Calculated properties

## aqueous-phase [Ca(C2H3O2)(H2O)6]+, dodecahedral, singlet, ligand bound by 2 carboxyl O; ligand, in any protonation state: acetate
B3LYP-D4/C-PCM with 12 explicit outer waters results
average bond distance between Ca and the carboxyl O of the ligand: 2.508 angstrom
mean Ca–O(H2O) bond length: 2.489 angstrom
number of solute–outer water hydrogen bonds with the solute as donor: 10
number of H-bonds accepted by the solute from the outer waters: 4